Q: What does HSE06 ΔSCF on r2SCAN+rVV10 geometries give for an N atom (in H8NSi3; bonded to 3 Si) of the adsorbed product of the step O-H* + SiH3(NSi2H6) → O-SiH2(NSi2H6)* + H2 on a-SiO2 with OH coverage of 4.1 nm⁻² (coverage 0.69 × 10¹⁴ cm⁻²) (remark: its lab check passed, but had no case like this; one small patch, and a learned potential made the glass; the surface is metastable, as it has a lower form; the product may have lower forms)?
A: The binding energy E_b of the nitrogen 1s level with respect to the vacuum level of the surface without adsorbates (calibrated to one measured line) is 403.62 eV.

Task: estimate the HSE06 ΔSCF on r2SCAN+rVV10 geometries result for an N atom (in C4H13HfN2O; bonded to 2 C and Hf, and to Hf of the surface; one of 2 alike) of the adsorbed product of the step O-Hf(NMe2)3* + H2O → O-Hf(NMe2)2(OH)* + HNMe2 (earlier: Hf(NMe2)4 binds at O-H and loses NMe2 as HNMe2) on hydroxylated monoclinic HfO2(-111) surface (2.3 terminal OH/nm², 2.3 bridging OH/nm²) (coverage 0.76 × 10¹⁴ cm⁻²) (remark: its lab check passed, but had no case like this; the product may have lower forms).
Answer: binding energy E_b of the nitrogen 1s level with respect to the vacuum level of the surface without adsorbates (calibrated to one measured line) 403.25 eV

Q: What does HSE06 ΔSCF give for an added N atom (bonded to 3 Si at 1.78 to 1.79 Å; 4.0 Å into the 4H-SiC from the interface at the Si face (0001) of 4H-SiC) at a C vacancy with 3 N in place of 3 Si beside it (charge +2; spin moment 1 μB; 3.7 Å into the 4H-SiC from the interface at the Si face (0001) of 4H-SiC) in a stack of SiO2 on the polar faces of 4H-SiC (remark: atoms' shifts narrowly missed their lab check; one small model of the interface; the mean of any spin-split line; includes a wider rearrangement of the stack; atoms move off their sites)?
A: The binding-energy separation between the N 1s core level and the 4H-SiC VBM (calibrated with one measured line) is 396.49 eV.

Task: estimate the r2SCAN ΔSCF on r2SCAN+rVV10 geometries result for an N atom (in C2H6N; bonded to 2 C, and to Ti of the surface; one of 2 alike) of reacted Sn(NMe2)4 (split into C2H6NSn (on Si and Ti), 2 × C2H6N (on Ti) and C2H6N (on Si)) on bare (001) surface of C54-TiSi2 (coverage 0.64 × 10¹⁴ cm⁻²) (remark: its lab check passed, but had no case like this; the thin slab distorts; the surface is metastable, as it has a lower form; other products may be lower).
Answer: E_B(N 1s) (E_F = 0, calibrated to one experimental line) 397.86 eV

Q: What does r2SCAN ΔSCF on r2SCAN+rVV10 geometries give for an N atom (bonded to 3 Si, and to Ir of the surface) of intact adsorbed trisilylamine on Ir(111)-(2×2) with 0.25 ML of O in fcc sites (coverage 0.98 × 10¹⁴ cm⁻²) (remark: its lab check passed, but had no case like this; at best metastable, as a reacted form is lower)?
A: The E_B(N 1s) (E_F = 0, calibrated to one experimental line) is 397.95 eV.

Task: estimate the PBEsol ΔSCF on r2SCAN+rVV10 geometries result for a surface N atom (bonded to 3 H and Si; donating an H bond to Br, donating an H bond to N; level with the adsorbate-free surface's top heavy atom) beside reacted HBr (split into Br (with no bond to the surface) and H (on N)) on β-Si3N4(0001) surface with 6.0 NH2 and 6.0 NH groups per nm² (coverage 0.67 × 10¹⁴ cm⁻²) (remark: its lab check passed, but had no case like this; other products may be lower).
Answer: binding energy E_b of the nitrogen 1s level with respect to the vacuum level of the surface without adsorbates (calibrated to one measured line) 403.86 eV and N 1s binding energy shift relative to the substrate peak 3.31 eV

Task: estimate the PBEsol ΔSCF on r2SCAN+rVV10 geometries result for an N atom (bonded to 2 C and Ta, and to Si of the surface; N-C 1.49 to 1.50 Å, N-Ta 2.18 Å, N-surface Si 2.00 Å) of intact adsorbed Ta(NMe2)5 on clean Si(100)-p(2×2) surface with asymmetric dimers (coverage 0.85 × 10¹⁴ cm⁻²) (remark: its lab check passed, but had no case like this; partly dissociated, with a bond stretched by over 18%; at best metastable, as a reacted form is lower).
Answer: binding energy E_b of the nitrogen 1s level with respect to the vacuum level of the surface without adsorbates (calibrated to one measured line) 405.44 eV

Task: estimate the r2SCAN ΔSCF on r2SCAN+rVV10 geometries result for an N atom (in C2H8NSi; bonded to 2 C and Si, and to Mo of the surface) of reacted SiH3(NMe2) (split into C2H8NSi (on Mo and O) and H (on Mo)) on O(2×1)/Mo(110) with threefold-hollow adsorption at θ_O = 0.5 (coverage 0.89 × 10¹⁴ cm⁻²) (remark: its lab check passed, but had no case like this; other products may be lower).
Answer: E_B(N 1s) (E_F = 0, calibrated to one experimental line) 399.24 eV

Task: estimate the PBEsol ΔSCF on r2SCAN+rVV10 geometries result for an N atom (in C4H12NSi; bonded to 2 C and Si; accepting an H bond from O) of the adsorbed product of the step O-H* + SiH2(NEt2)2 → O-SiH2(NEt2)* + HNEt2 on hydroxylated alpha-phase Al2O3 (0001) with 15.3 × 10¹⁴ bridging OH groups per cm² (coverage 0.73 × 10¹⁴ cm⁻²) (remark: its lab check passed, but had no case like this; the product may have lower forms).
Answer: binding energy E_b of the nitrogen 1s level with respect to the vacuum level of the surface without adsorbates (calibrated to one measured line) 402.95 eV

Q: What does PBEsol ΔSCF on r2SCAN+rVV10 geometries give for an N atom (in C6H18N3Si; bonded to 2 C and Si, and to Ru of the surface; one of 2 alike) of reacted SiH(NMe2)3 (split into C6H18N3Si (on Ru) and H (on Ru)) on pristine ruthenium (0001) substrate (coverage 0.99 × 10¹⁴ cm⁻²) (remark: its lab check passed, but had no case like this; other products may be lower)?
A: The E_B(N 1s) (E_F = 0, calibrated to one experimental line) is 399.18 eV.

Task: estimate the r2SCAN ΔSCF result for an N atom (bonded to 1 N at 1.38 Å and 3 Ti at 2.10 to 2.25 Å; bonded to the added N; in the electrode's outer plane) at interstitial N (1.2 Å outside the electrode's outer plane) in a stack of TiN(001)/a-HfO2/TiN(001) MIM structure with 5.2 added oxygen atoms per nm² (remark: atoms' shifts narrowly missed their lab check; one small model of the interface; the stack has a lower, rebuilt form; includes a wider rearrangement of the stack).
Answer: E_B(N 1s) relative to E_F, calibrated to one measured peak 397.82 eV and ΔBE of N 1s (reference: mean line inside the electrode, defect absent) 0.53 eV

Task: estimate the r2SCAN ΔSCF on r2SCAN+rVV10 geometries result for an N atom (in N2, which has no bond to the surface; bonded to N; accepting an H bond from O; one of 2 alike) of reacted N2O (split into N2 (with no bond to the surface) and OH (with H from the slab, on Si)) on 4H-SiC(0001) surface with each topmost Si atom capped by one H atom (coverage 1.02 × 10¹⁴ cm⁻²) (remark: other products may be lower; less sure, as electrons probably drifted into a level that the hole pulls down; a charge-transfer final state, so the main line may lie higher).
Answer: binding energy E_b of the nitrogen 1s level with respect to the vacuum level of the surface without adsorbates (calibrated to one measured line) 407.43 eV

Q: What does PBEsol ΔSCF on r2SCAN+rVV10 geometries give for an N atom (bonded to C and N, and to Cu of the surface) of intact adsorbed 1,2,4-triazole on pristine copper (111) substrate (coverage 1.14 × 10¹⁴ cm⁻²) (remark: its lab check passed, but had no case like this)?
A: The E_B(N 1s) (E_F = 0, calibrated to one experimental line) is 400.33 eV.

Task: estimate the PBEsol ΔSCF on r2SCAN+rVV10 geometries result for an N atom (bonded to 2 C and Zr, and to Ti of the surface; N-C 1.46 Å, N-Zr 2.20 Å, N-surface Ti 2.27 Å) of intact adsorbed ZrCp(NMe2)3 on pristine TiN(100) (coverage 0.86 × 10¹⁴ cm⁻²) (remark: its lab check passed, but had no case like this).
Answer: E_B(N 1s) (E_F = 0, calibrated to one experimental line) 399.36 eV and N 1s binding energy shift relative to the substrate peak 1.92 eV

Task: estimate the r2SCAN ΔSCF on r2SCAN+rVV10 geometries result for a surface N atom (bonded to H and 3 Al; donating an H bond to O; 1.7 Å below the surface's top heavy atom; one of 6 alike) of AlN(10-10) with one OH on each surface Al atom and one H on each surface N atom (remark: its lab check passed, but had no case like this; the surface is metastable, as it has a lower form).
Answer: nitrogen 1s ionisation energy referred to the vacuum level and calibrated against one measured line 402.84 eV, N 1s binding energy shift relative to the substrate peak 1.06 eV, initial-state contribution to the N 1s core-level shift relative to the substrate peak 0.39 eV and final-state term of ΔE_B(N 1s) relative to the substrate peak 0.67 eV

Q: What does r2SCAN ΔSCF on r2SCAN+rVV10 geometries give for an N atom (in H3NSi3; bonded to 3 Si, and to Rh of the surface) of reacted trisilylamine (split into H3NSi3 (on Rh) and 6 × H (on Rh)) on bare Rh(111) (coverage 1.01 per nm²) (remark: its lab check passed, but had no case like this; other products may be lower)?
A: The E_B(N 1s) (E_F = 0, calibrated to one experimental line) is 397.03 eV.

Task: estimate the r2SCAN ΔSCF on HSE06 geometries result for the mean line of the regular N atoms inside the Al0.25Ga0.75N in a stack of Al0.25Ga0.75N grown pseudomorphically on GaN(0001) (remark: one small model of the interface; the alloy is an ordered stand-in; includes this model's interface dipole).
Answer: E_B(N 1s) vs. GaN VBM, calibrated on one measured line 395.66 eV

Task: estimate the r2SCAN ΔSCF on r2SCAN+rVV10 geometries result for an N atom (bonded to 2 C) of gaseous pyridine (single molecule in vacuum).
Answer: nitrogen 1s ionisation energy referred to the vacuum level and calibrated against one measured line 404.58 eV, N 1s BE shift from N with 3 bonded H neighbors in NH3 vapor -0.94 eV, initial-state part of BE(N 1s) − BE(1s of N bonded to 3 H in NH3 gas) 0.59 eV and N 1s final-state shift (screening part only) vs. N bonded to 3 H in NH3(g) -1.53 eV

Q: What does PBEsol ΔSCF on r2SCAN geometries give for the mean line of the regular N atoms inside the electrode in a stack of TiN(001)/a-HfO2/a-SiO2/TiN(001) with 1.7 nm⁻² of excess O (remark: one small model of the interface)?
A: The E_B(N 1s) relative to E_F, calibrated to one measured peak is 397.40 eV.

Task: estimate the r2SCAN ΔSCF on r2SCAN+rVV10 geometries result for an N atom (bonded to 2 H and C, and to Al of the surface) of intact adsorbed aniline on pristine NiAl(110) (coverage 1.08 × 10¹⁴ cm⁻²) (remark: its lab check passed, but had no case like this).
Answer: E_B(N 1s) (E_F = 0, calibrated to one experimental line) 400.54 eV

Q: What does RPBE ΔSCF on r2SCAN+rVV10 geometries give for an N atom (bonded to 2 C and Si, and to Ru of the surface; one of 2 alike) of intact adsorbed SiH(NMe2)3 on pristine RuAl(110) (coverage 1.00 × 10¹⁴ cm⁻²) (remark: its lab check passed, but had no case like this; at best metastable, as a reacted form is lower; the hole is probably overscreened in this small cell)?
A: The E_B(N 1s) (E_F = 0, calibrated to one experimental line) is 399.72 eV.

Task: estimate the PBEsol ΔSCF on r2SCAN geometries result for an N atom (bonded to 5 Ti at 1.98 to 2.44 Å; 2.7 Å from the defect's centre; in the electrode's outer plane) at interstitial O (1.9 Å into the amorphous ZrO2 from the electrode's outer plane) in a stack of amorphous ZrO2 between TiN(001) electrodes with 5.2 more O per nm² (remark: atoms' shifts narrowly missed their lab check; one small model of the interface; includes a wider rearrangement of the stack).
Answer: E_B(N 1s) relative to E_F, calibrated to one measured peak 396.31 eV, ΔBE of N 1s (reference: mean line inside the electrode, defect absent) -1.18 eV, N 1s initial-state shift with respect to the average binding energy in the electrode interior of the defect-free stack -1.06 eV and final-state contribution to the N 1s core-level shift relative to the mean line inside the electrode without the defect -0.12 eV

Task: estimate the RPBE ΔSCF on r2SCAN+rVV10 geometries result for a surface N atom (bonded to 5 Ta, and to Mo of the adsorbate; 0.6 Å below the adsorbate-free surface's top heavy atom) beside intact adsorbed MoF6 on bare cubic TaN(100), distorted (coverage 0.65 per nm²) (remark: its lab check passed, but had no case like this; the thin slab distorts; the surface is metastable, as it has a lower form; the slab is probably too thin, so it may be 0.4 eV off; at best metastable, as a reacted form is lower).
Answer: E_B(N 1s) (E_F = 0, calibrated to one experimental line) 397.73 eV and N 1s binding energy shift relative to the substrate peak -0.72 eV

Task: estimate the r2SCAN ΔSCF on r2SCAN+rVV10 geometries result for a surface N atom (bonded to 6 Zr; 2.3 Å below the surface's top heavy atom; one of 13 alike) of pristine ZrN(100) (remark: its lab check passed, but had no case like this).
Answer: E_B(N 1s) (E_F = 0, calibrated to one experimental line) 397.50 eV, N 1s binding energy shift relative to the substrate peak 0.20 eV, initial-state contribution to the N 1s core-level shift relative to the substrate peak 0.22 eV and final-state term of ΔE_B(N 1s) relative to the substrate peak -0.02 eV

Q: What does r2SCAN ΔSCF on r2SCAN+rVV10 geometries give for an N atom (bonded to 2 C, and to W of the surface) of intact adsorbed pyridine on pristine tungsten (110) substrate (coverage 0.88 × 10¹⁴ cm⁻²) (remark: its lab check passed, but had no case like this)?
A: The E_B(N 1s) (E_F = 0, calibrated to one experimental line) is 398.00 eV.

Task: estimate the r2SCAN ΔSCF on r2SCAN+rVV10 geometries result for an N atom (bonded to 2 H and N, and to Si of the surface) of intact adsorbed N2H4 on clean NiSi(010) (Pnma setting, b the shortest axis) (coverage 0.89 × 10¹⁴ cm⁻²) (remark: its lab check passed, but had no case like this; the thin slab distorts; the surface is metastable, as it has a lower form; at best metastable, as a reacted form is lower).
Answer: E_B(N 1s) (E_F = 0, calibrated to one experimental line) 401.53 eV

Q: What does RPBE ΔSCF on r2SCAN+rVV10 geometries give for an N atom (bonded to H and 2 C, and to Si of the surface) of intact adsorbed HNEt2 on bare CoSi2(111) slab whose topmost trilayer is Si–Co–Si (coverage 0.91 × 10¹⁴ cm⁻²) (remark: its lab check passed, but had no case like this)?
A: The E_B(N 1s) (E_F = 0, calibrated to one experimental line) is 400.50 eV.

Task: estimate the PBEsol ΔSCF on r2SCAN+rVV10 geometries result for an N atom (bonded to 2 C and Ti, and to Zn of the surface) of intact adsorbed Ti(NMe2)4 on bare amorphous InGaZnO4 (coverage 0.86 per nm²) (remark: its lab check passed, but had no case like this; one small patch, and a learned potential made the glass; at best metastable, as a reacted form is lower).
Answer: binding energy E_b of the nitrogen 1s level with respect to the vacuum level of the surface without adsorbates (calibrated to one measured line) 404.35 eV

Q: What does HSE06 ΔSCF on r2SCAN+rVV10 geometries give for an N atom (bonded to 2 C) of gaseous imidazole (isolated molecule)?
A: The nitrogen 1s ionisation energy referred to the vacuum level and calibrated against one measured line is 404.38 eV and the N 1s BE shift from N with 3 bonded H neighbors in NH3 vapor is -1.14 eV.